DFT results

Crystal & System & Functional & Remark & Result \\
\hline
amorphous gallium zinc oxide with an atomic Ga:Zn ratio of 2:1 & Ga atom (bonded to 5 O at 1.88 to 2.01 Å), defect-free, quenched sample 4 & LAK on r2SCAN geometries & such values missed their lab check; a learned potential made the glass & ⁷¹Ga quadrupole coupling C_Q (eQV_zz/h) 15.1 MHz \\
amorphous gallium zinc oxide with an atomic Ga:Zn ratio of 5:1 & Ga atom (bonded to 4 O at 1.80 to 1.89 Å) (the 3rd highest in coupling of 3 such), defect-free, quenched sample 7 & r2SCAN with semicore states & such values missed their lab check; a learned potential made the glass & ⁷¹Ga quadrupole coupling C_Q (eQV_zz/h) -17.5 MHz \\
amorphous indium gallium oxide with an atomic In:Ga ratio of 1:5 & Ga atom (bonded to 5 O; 2.52 Å from the defect) at interstitial H (charge +1; as a hydroxyl; nearest metals Ga at 2.3 Å, Ga at 2.5 Å, In at 2.5 Å, Ga at 2.6 Å and Ga at 3.0 Å) & r²SCAN & such values missed their lab check; a learned potential made the glass; the sign means little, as η is near 1 & ⁷¹Ga quadrupole coupling C_Q (eQV_zz/h) 15.2 MHz; asymmetry parameter η of the electric field gradient tensor 0.97 \\
amorphous In-Ga-Zn oxide (In:Ga:Zn = 1:2:1) & Ga atom (neighbours O at 1.87, 1.87, 1.89, 2.01 and 2.16 Å; nearest metal Zn at 2.83 Å; 2.48 Å from the defect) at an O vacancy (charge +2; the missing O was bonded to 2 Ga and 1 Zn; nearest metals Ga at 2.5 Å, Zn at 2.7 Å, Ga at 2.7 Å, Ga at 2.9 Å and Ga at 3.1 Å) & LAK on r2SCAN geometries & such values missed their lab check; a learned potential made the glass & ⁷¹Ga quadrupole coupling C_Q (eQV_zz/h) 32.0 MHz; asymmetry parameter η of the electric field gradient tensor 0.69 \\
amorphous Ga-Zn oxide (Ga:Zn = 1:1) & Ga atom (bonded to 4 O; 3.18 Å from the defect) at an O vacancy holding one H (charge +1; as H on metal; the missing O was bonded to 1 Ga and 2 Zn; nearest metals Zn at 1.6 Å, Zn at 1.9 Å, Ga at 2.8 Å, Ga at 3.2 Å and Ga at 3.4 Å) & HSE06 on r2SCAN geometries & such values missed their lab check; a learned potential made the glass; includes a lasting rearrangement of the glass & ⁷¹Ga quadrupole coupling C_Q (eQV_zz/h) 22.2 MHz \\
amorphous indium gallium oxide with an atomic In:Ga ratio of 1:1 & Ga atom (bonded to 4 O; 2.67 Å from the defect) at interstitial H (charge +1; as a hydroxyl; nearest metals Ga at 2.4 Å, Ga at 2.7 Å, In at 2.8 Å, In at 2.8 Å and In at 2.8 Å) & HSE06 on r2SCAN geometries & such values missed their lab check; a learned potential made the glass & ⁷¹Ga quadrupole coupling C_Q (eQV_zz/h) 22.8 MHz \\
amorphous InGaZnO_x (In/Ga/Zn molar ratio 1/4/1) & Ga atom (bonded to 4 O at 1.83 to 1.88 Å), defect-free, quenched sample 3 & LAK on r2SCAN geometries & such values missed their lab check; a learned potential made the glass & ⁷¹Ga quadrupole coupling C_Q (eQV_zz/h) 26.7 MHz \\
amorphous phase of InGaZnO$_4$ (3 K/ps quench) & Ga atom (bonded to 4 O; 2.89 Å from the defect) at an O vacancy with one H 2.3 Å away (charge -1; as H on metal; the missing O was bonded to 2 In and 1 Ga; the metals nearest to the vacant site are Ga at 1.4 Å, In at 1.8 Å, In at 2.2 Å, Ga at 3.3 Å and Zn at 3.5 Å) & HSE06 on r2SCAN geometries & such values missed their lab check; a learned potential made the glass; metals trap two of the electrons, and in HSE06 such forms are almost never as stable as charge +1 & ⁷¹Ga quadrupole coupling C_Q (eQV_zz/h) 12.5 MHz \\